Simulation summary

## ordered Mg$_{0.25}$Hg$_{0.75}$Se (P$\bar{4}$3m)
r2SCAN+rVV10 results
net magnetic moment: 0.00 μB/atom

## Ge$_3$AsTe$_6$ (P2$_1$/m), (20$\bar{3}$)-oriented surface
r2SCAN+D4 results
surface energy: 0.23 J/m2